DFT results

Calculations on Sn for Si in plane 1 (site 4, with 4 Ti and 3 Si as neighbours) at a contact of amorphous Ti0.50Si0.50 on Si, sample 1 with r2SCAN yield a V_doped − V_undoped of 12.5 Å^3, an energy remaining after the dopant is removed of 0.11 eV and an absolute residual ΔV after dopant removal of 3.0 Å^3.
Calculations on the arsenic impurity in a cavity of the amorphous Ti₀.₅₀Si₀.₅₀ overlayer at its contact with the silicon substrate (site 3, neighbouring 4 Ti and 4 Si, sample 17) with r2SCAN (our DFT code, on VASP's structure) yield a dopant segregation energy referenced to the bulk of -0.29 eV and a change in electron barrier height (ΔΦ_B,n) of 0.000 eV.
With r2SCAN (VASP, on a learned potential's structure, mesh ang: 32), we obtain for a Σ27(115) CSL boundary in copper with interstitial S in void 1 and S substituted for the loosely packed Cu atom in the 2-fold cell a grain boundary segregation energy per defect of -0.9 eV.
With MP2 (PySCF, basis: jun-cc-pV(Q+d)Z), we obtain for the oxidative addition of the H₃Si–Cl bond to BF a ΔE‡ for insertion of 51.69 kJ/mol.
With r2SCAN, we obtain for C for Si in plane 4 (site 2, with 2 Ge and 2 Si as neighbours) at a contact of amorphous Ti0.62(Si,Ge)0.38 on Si0.5Ge0.5, sample 1 a V_doped − V_undoped of -14.6 Å^3, an energy remaining after the dopant is removed of 0.00051 eV and an absolute residual ΔV after dopant removal of 0.086 Å^3.
Calculations on O* on +2%-strained Pt/Pt/Au(111) with the mean of r2SCAN and BEEF-vdW yield an oxygen adsorption energy (θ = 1/4 ML) of -1.65 eV, an O–surface stretching frequency at 1/4 ML of 327 1/cm and an energy to exchange the top two layers with adsorbed oxygen of 0.00 eV/atom.
With LDA (VASP, on a learned potential's structure, mesh ang: 32), we obtain for the Ru(112̄4) GB with O_i at site 2 a grain boundary segregation energy per defect of -1.51 eV.
With PET-MAD (a learned potential), we obtain for the W Σ9(114) GB with P and C interstitials at sites 1 and 3, respectively a grain boundary segregation energy per defect of -2.33 eV, a γ_GB of -1.11 J/m² and an excess volume per unit area of 0.811 Å.
Calculations on a Σ7(123) grain boundary in Mo with O in hole 1 with r2SCAN (CP2K, on a learned potential's structure, transmission mesh ang: 130) yield a specific resistance AR of 1.108 fΩ m².
Calculations on an atom of germanium migrating across linkage 12 (Si²⁺-O-Si³⁺, bond angle of 134 degrees) in model D of the interface between Si(110) and SiO₂ with HSE06 (CP2K, on relaxed structures, arrangements: 3, test path: True) yield a migration barrier of 0.71 eV.
Calculations on substitutional P on Si site 1 (3 Ge and 1 Si neighbors) in layer 1 of the a-Ti₀.₅₀(Si,Ge)0.50/Si₀.₅Ge₀.₅ interface (sample 15) with HSE06 with spin–orbit coupling yield a dopant segregation energy referenced to the bulk of -0.85 eV and a change in electron barrier height (ΔΦ_B,n) of -0.418 eV.
With CCSD(T) (PySCF, basis: cc-pwCVTZ, core: correlated), we obtain for the H₃Si-OSiF₃ molecule an energy change on reaction with one CF radical of -0.979 eV.
With LDA (CP2K, on a learned potential's structure), we obtain for a Σ11(332) grain boundary in W with P in hole 2 and N in hole 3 a specific resistance AR of 1.723 fΩ m².
With HSE06 with spin–orbit coupling, we obtain for a-Ti₀.₅₀Ge₀.₅₀/Ge interface model 2 with Sb_Ge in plane 3 (site 1, 4 Ge in the first shell) a dopant segregation energy referenced to the bulk of -0.64 eV and a change in electron barrier height (ΔΦ_B,n) of -0.351 eV.
With r2SCAN (VASP, free layers: 2, k points: 12, layers: 4), we obtain for oxygen on a monolayer of Re on Os(0001) at +3% strain an oxygen adsorption energy (θ = 1/4 ML) of -3.87 eV and a work function change at 1/4 ML of -0.09 eV.
Calculations on aluminum in place of silicon on the film side of the interface between amorphous Ti₀.₅₀(Si,Ge)0.50 and the underlying Si₀.₅Ge₀.₅ (site 11, surrounded by 7 Ti and 2 Si, sample 7) with r2SCAN yield a V_doped − V_undoped of 2.74 Å^3, an energy remaining after the dopant is removed of 0.00041 eV and an absolute residual ΔV after dopant removal of 0.19 Å^3.